Computed values

Ni3Y2 [Cmce]
functional: HSE
remark: doubtful: it includes the strain energy of another functional's geometry
energy of formation: -0.4 eV/atom